DFT results

With HISS, we obtain for Ta₃W₂ in I4/mmm a density of states within about 0.2 eV of the Fermi level of 0.730 states/eV per atom. With optPBE-vdW, we obtain for PdNi3Si4 in Amm2 (-2% biaxial strain in the (100) plane) a density of states within about 0.2 eV of the Fermi level of 0.283 states/eV per atom, an energy relative to the unstrained cell of 6.015 meV/atom and a mean in-plane stress, positive in tension of -4.054 GPa. With r²SCAN, we obtain for Rh in I4/mmm a density of states within about 0.2 eV of the Fermi level of 1.374 states/eV per atom and a mean Fermi velocity of 5.712 10⁵ m/s. With GGA-PBEsol, we obtain for La₂Fe₂Al₂C in C2/m (+1.6% (001) biaxial strain) a density of states within about 0.2 eV of the Fermi level of 0.759 states/eV per atom, an energy relative to the unstrained cell of 4.381 meV/atom and a mean in-plane stress, positive in tension of 2.385 GPa. With LDA, we obtain for Zr2Zn2GaAl in P-6m2 a density of states within about 0.2 eV of the Fermi level of 0.379 states/eV per atom. Calculations on Ta₂NbSn₂ in P4/mbm with MS-PBEl yield a density of states within about 0.2 eV of the Fermi level of 0.622 states/eV per atom. Calculations on Ta₄Nb₄MnFe in Cmmm (+2.4% [010] uniaxial strain) with WC yield a density of states within about 0.2 eV of the Fermi level of 0.785 states/eV per atom. With LDA, we obtain for tetragonal SrCuO₂ a density of states within about 0.2 eV of the Fermi level of 0.170 states/eV per atom and a mean Fermi velocity of 6.955 10⁵ m/s. Calculations on TiMoC in Cm with HSE yield a density of states within about 0.2 eV of the Fermi level of 0.306 states/eV per atom. With LDA, we obtain for RuPdAl₂ in Fm3̄m a density of states within about 0.2 eV of the Fermi level of 0.344 states/eV per atom and a mean Fermi velocity of 5.075 10⁵ m/s. With r²SCAN, we obtain for CoMn in R-3m a density of states within about 0.2 eV of the Fermi level of 1.548 states/eV per atom and a mean Fermi velocity of 2.656 10⁵ m/s. Calculations on MnNi₇ in Fm3̄m with GGA-PBEsol yield a density of states within about 0.2 eV of the Fermi level of 1.253 states/eV per atom, a spin polarisation near the Fermi level of -52.18 %, a shear modulus (Hill average) of 108.8 GPa, a Young's modulus (Hill average) of 279.8 GPa, an elastic constant C11 of 305.5 GPa and an elastic constant C12 of 173.8 GPa.